NaTa3N4 in P63/mmc, NM calculation by r²SCAN => D_calc 11.52 g/cc, cohesive energy E_c 6.55 eV per atom, N(E_F) 0.695 per eV per atom
BaScON in P4/nmm by r²SCAN => cell volume per atom 16.8 A^3/atom
CaV2O6·4H2O in P-1 by r²SCAN => D_calc 2.47 g/cc, energy relative to the most stable decomposition products 4 meV/atom, cohesive energy E_c 4.59 eV per atom [expt.: density 2.45 g/cm³ (rossite)]
Ni3Ga3Al in I41/acd by r²SCAN => formation energy -0.47 eV per atom
(100) NiGaGe surface in F-43m, NM calculation by r²SCAN => E_vac − E_F 4.47 eV
Pd4AgHg3 in P4/mmm, (201) surface by r²SCAN => specific surface energy 0.98 J m⁻²
Y5Si3H in P63/mcm by r²SCAN => elastic shear modulus 61 GPa, modulus of elasticity in tension 146 GPa
Ba2Al2GeO3 in R32 by r²SCAN => formation energy -2.27 eV per atom